DFT results

compound  space group  method  remark  energy relative to the composition-weighted average of Ca2TiSiO6 and Ca2TiGeO6 in their P4/mmm forms [meV per atom]
Ca4Ti2SiGeO12  I4/mmm  rigid-ion Morse (force field)  doubtful: the cell and its end members may not have kept one structure  1.591